Simulation summary

the reaction Ru(CO)5* → Ru(CO)4* + CO* on Ru(0001) by r2SCAN+rVV10//rev-vdW-DF2 (remark: the same calculation in rev-vdW-DF2 missed its lab check; it probably has a faster way to split; a reactant or product has no intact minimum) → E$_{TS}$ relative to the gas-phase reactant -5.23 eV
the reaction C2H2* → 2 CH* on Ir(111) precovered with 7.8 CH per nm², 1.03 nm² cell by optB88-vdW//rev-vdW-DF2 (remark: the same calculation in rev-vdW-DF2 missed its lab check on clean surfaces' barriers; the barrier may be too high, as the path starts above the reactants' lowest state; any barrier to entering the layer is left out) → E$_{TS}$ relative to the gas-phase reactant -0.82 eV
SiH$_{4}$* dissociation to SiH$_{3}$* + H* on F/Mo(110) with 7.1 F atoms/nm², 1.12 nm² cell by r2SCAN+rVV10//rev-vdW-DF2 (remark: the same calculation in rev-vdW-DF2 missed its lab check on clean surfaces' barriers; the layer rearranges into a higher form than its reference, and a lower one may exist) → E$_{TS}$ relative to the gas-phase reactant -2.49 eV
reaction Mo(N(CH3)2)4* → Mo(CH3NCH2)(N(CH3)2)3* + H* on Si-terminated tetragonal MoSi2(112) precovered with 15.7 Si per nm², 1.65 nm² cell by rev-vdW-DF2 (remark: this method missed its lab check on clean surfaces' barriers; the barrier may be too high, as the path starts above the reactants' lowest state; the layer rearranges into a lower form than its reference; the search may have missed a lower arrangement of the layer; the layer is metastable) → E$_{TS}$ relative to the gas-phase reactant -1.58 eV
reaction Rh(acac)3* → Rh(CH3C(O)CHC(CH2)O)(acac)2* + H* on Rh(111) precovered with 7.6 H per nm², 1.57 nm² cell, acac: acetylacetonate by rev-vdW-DF2 (remark: this method missed its lab check on clean surfaces' barriers; any barrier to entering the layer is left out) → E$_{TS}$ relative to the gas-phase reactant -1.64 eV